Calculated properties

Compound	System	Functional	Remark	Result
P diffusion along the coincidence-site-lattice interface between Ru(0001) and Ti-terminated TiN(111)	16:13 surface unit cells, twist angle 13.9°, in-plane strain in TiN of 0.3% and 0.3%	DFT (PBEsol)	the same calculation in r2SCAN missed its lab check; an idealized interface	substitutional P energy relative to the most stable P site there 0.00 eV; relative energy of the substitutional P–vacancy pair on Ru sites, referenced to the most stable P state there 1.50 eV; E(P interstitial or interstitialcy) − E(most stable P state there) 2.33 eV
interfacial diffusion of P at the Rh(111)/α-Al2O3(0001) coincidence interface with Al termination	3:1 surface unit cells, twist angle 30°, in-plane strain in Al2O3 of -2.2% and -2.2%	RPBE	the same calculation in r2SCAN missed its lab check; an idealized interface; the cell's two interfaces act on each other across the thin layer	substitutional P energy relative to the most stable P site there 0.00 eV; relative energy of the substitutional P–vacancy pair on Rh sites, referenced to the most stable P state there 0.53 eV; E(P interstitial or interstitialcy) − E(most stable P state there) 0.94 eV